1. Pm-3m FeCo(110) on R3m MoS2(0001): r²SCAN+rVV10 with HSE06 band edges (remark: this method failed a lab check: a barrier's change between two metals on one substrate) n-type barrier height 0.59 eV, p-type barrier height 0.82 eV
2. Zr3AlN(001)/AlSb(110) interface: r²SCAN+rVV10 (remark: this method failed a lab check: work of separation) work of interfacial separation 1.74 J m⁻²
3. AlGaN2(010) [wurtzite (10-10)]/SrZn2P2(10-11) heterointerface: r²SCAN+rVV10 with HSE06 band edges E_v(AlGaN2) - E_v(SrZn2P2) -1.92 eV, E_c(AlGaN2) - E_c(SrZn2P2) 1.02 eV
4. P-4m2 AlInP2(112) [zincblende (110)] on I-42d CdSnP2(110), fit 3: r²SCAN+rVV10 with dielectric-dependent hybrid r²SCAN band edges (remark: not checked against measurements) E_v(AlInP2) - E_v(CdSnP2) -0.42 eV, E_c(AlInP2) - E_c(CdSnP2) 0.67 eV